DFT results

Calculations on the initial uptake of bis(ethylbenzene)molybdenum after the inhibitor butylphosphonic acid (100 Pa; a full layer wherever it stays) on bare TiN(100) versus amorphous Al2O3 with 7.2 OH per nm² (precursor pressure of 10 Pa) with transition-state theory on r2SCAN+rVV10 (no better than guessing on published processes) (remark: this method missed its lab check on sticking probabilities; first steps on ideal surfaces, not a film's selectivity; one patch of a glass that a learned potential made; the slab has a lower form; this approach missed its lab check on selectivity; uptake on TiN(100) is rough) yield a log₁₀ of the uptake-rate ratio of TiN(100) to Al2O3 at 150 °C of -56.7.